DFT results

PET-MAD-S 1.6 (machine-learned potential) gives InAu2Mg3 in P4/mmm, No. 123 a bulk modulus of 63 GPa.
r²SCAN gives GaCo2Sc3 in P4/mmm, No. 123 a density of states within about 0.4 eV of the Fermi level of 0.432 states/eV per atom, a spin polarisation near the Fermi level of 25.54 % and a largest spin moment on one atom of 1.354 μB.
GGA-PBEsol predicts that a (010) slab of ZnMg2Si in Amm2, No. 38 (d_slab = 7.8 Å) has a density of states within about 0.2 eV of the Fermi level of 0.449 states/eV per atom.
TASK gives a v_Mo^× center (site 2 of 4) in ordered MoS1.5Se0.5 in R3m, No. 160 (36-atom simulation cell) a computed gap between filled and empty levels of 0.000 eV.
HSE predicts that a (100)-oriented film of Ir2TaScCa (roughly 9 Å in thickness, outermost Ir sites occupied by Rh) has a computed band gap of 0.00 eV.
GGA-PBEsol gives AlIn4P2Sb3 in Imm2, No. 44 a bulk modulus of 53 GPa.
r2SCAN+D3(BJ) gives V2Si2O7 in C2/m, No. 12 a largest spin moment on one atom of 1.690 μB.
DFT-LDA predicts that Pt4Rh in R-3m, No. 166 has a density of states within about 0.2 eV of the Fermi level of 1.834 states/eV per atom.